Computed values

- aqueous species Si(H2SiO4)(H3SiO4)(OH)2⁻, tetrahedral, singlet, ligand bound by 2 O, protonated at O ×5; ligand, in any protonation state: silicate: B3LYP-D4/C-PCM with 12 explicit outer waters average Si–O(ligand) bond length 1.627 Å, Si–O(H) bond length (avg.) 1.631 Å, no. of H-bonds donated to outer H₂O 6, number of H-bonds accepted by the solute from the outer waters 8